Calculated properties

Compound	Case	Theory	Remark	ΔH_rxn(298 K) [eV]
reaction Pt(CH3)2(cod)(g) + 11 H2(g) → Pt(s) + 10 CH4(g)	cod: 1,5-cyclooctadiene	ωB97M-V with measured sublimation enthalpies	this method missed its lab check	-9.84